Mn1 Sn1 Te4 Tl2 (space group I-42m, #121) by DFT (r2SCAN) -> formation energy -0.41 eV/atom
CsRbKSb (space group F-43m) by DFT (r2SCAN) -> formation energy -0.55 eV/atom
Au2 Mg1 Sc1 (space group P63/mmc, #194) by DFT (r2SCAN) -> formation energy -0.74 eV/atom
Ta2W3V4 (space group P-3m1) by DFT (r2SCAN) -> formation energy -0.04 eV/atom